{"compound": "cubic Cs₂GeCl₆", "space_group": "Fm3̄m", "experimental value": "density 3.45 g/cm³ ((NH4)2PtCl6 type, single crystal)", "method": "r2SCANh", "calculated min. direct gap [eV]": 3.47, "D_calc [g/cc]": 3.32, "energy above the convex hull of competing phases [meV/atom]": -47}
{"compound": "In2Te5(I)", "space_group": "Cc", "method": "HSE", "calculated min. direct gap [eV]": 1.64, "calculated band-gap energy (incl. SOC) [eV]": 1.23}
{"compound": "ZnBeGe2N4", "space_group": "Pc", "method": "HSE", "calculated min. direct gap [eV]": 4.04, "calculated band-gap energy (incl. SOC) [eV]": 4.04, "D_calc [g/cc]": 5.60, "energy above the convex hull of competing phases [meV/atom]": 26}
{"compound": "hexagonal Ca₂NI", "space_group": "P6₃/mmc", "method": "HSE", "calculated min. direct gap [eV]": 3.43, "calculated band-gap energy (incl. SOC) [eV]": 3.21, "D_calc [g/cc]": 4.04, "energy above the convex hull of competing phases [meV/atom]": -62}
{"compound": "tetragonal BaBe₂N₂", "space_group": "I4/mcm", "method": "HSE", "calculated min. direct gap [eV]": 2.36, "calculated band-gap energy (incl. SOC) [eV]": 2.31}
{"compound": "pyrochlore Pb₂Ta₂O₇", "method": "HSE", "calculated min. direct gap [eV]": 2.66, "calculated band-gap energy (incl. SOC) [eV]": 2.56}
{"compound": "orthorhombic PbGeSe₂", "space_group": "Pmc2₁", "method": "HSE", "calculated min. direct gap [eV]": 0.94, "calculated band-gap energy (incl. SOC) [eV]": 0.28}
{"compound": "monoclinic Na₃OsO₄(OH)₂", "space_group": "P2₁/m", "method": "HSE", "calculated min. direct gap [eV]": 2.23}
{"compound": "α-HC(NH₂)₂SnI₃", "space_group": "Amm2", "method": "HSE", "calculated min. direct gap [eV]": 0.80, "calculated band-gap energy (incl. SOC) [eV]": 0.46}
{"compound": "tetragonal ErZnAsO", "space_group": "P4/nmm", "method": "HSE", "remark": "4f levels left out", "calculated min. direct gap [eV]": 1.75}
{"compound": "orthorhombic BaBi₂Nb₂O₉", "space_group": "Cmc2₁", "method": "HSE", "calculated min. direct gap [eV]": 3.66}
{"compound": "Mn2Te3O8", "space_group": "C2/c", "method": "HSE", "calculated min. direct gap [eV]": 3.98, "D_calc [g/cc]": 4.95, "energy above the convex hull of competing phases [meV/atom]": -22}